Calculated properties

A surface Zr atom (bonded to 6 O, and to S of the adsorbate; 1.6 Å below the adsorbate-free surface's top heavy atom) beside intact adsorbed HexSH on hydroxyl-covered monoclinic ZrO₂(1̄11) with a bridging OH density of 4.5 × 10¹⁴ cm⁻² (coverage 0.75 per nm²) was studied in r2SCAN on r2SCAN+rVV10 geometries (remark: at best metastable, as a reacted form is lower), where its initial-state Bader charge of Zr (no core hole) equals 2.62 e and its QTAIM charge of Zr in the presence of the core hole, including the hole's charge equals 2.66 e.